Computed values

r²SCAN run on SnGe4C [P2_1] finished: mean distance from the C site to its 4 nearest neighbours = 2.034 Å
GGA-PBE run on CSi9 [Cm] finished: mean distance from the C site to its 4 nearest neighbours = 2.025 Å
GGA-PBE run on Ge3C [P2/m] finished: mean distance from the C site to its 4 nearest neighbours = 1.998 Å
GGA-PBEsol run on C2Si3 [Cm] finished: mean distance from the C site to its 4 nearest neighbours = 1.870 Å
r²SCAN run on Sn2C3Si3 [Pm] finished: mean distance from the C site to its 4 nearest neighbours = 1.988 Å
DFT-LDA run on CSi2O6 [C2] finished: mean distance from the C site to its 4 nearest neighbours = 1.379 Å
GGA-PBE run on SnCSi [Cm] finished: mean distance from the C site to its 4 nearest neighbours = 2.098 Å
r²SCAN run on Si7C [Cm] finished: mean distance from the C site to its 4 nearest neighbours = 2.050 Å
GGA-PBEsol run on TiC2O6 [C2] finished: mean distance from the C site to its 4 nearest neighbours = 1.394 Å
GGA-PBE run on CSiO4 [P21] finished: mean distance from the C site to its 4 nearest neighbours = 1.386 Å
GGA-PBE run on CSi4 [Cm] finished: mean distance from the C site to its 4 nearest neighbours = 1.973 Å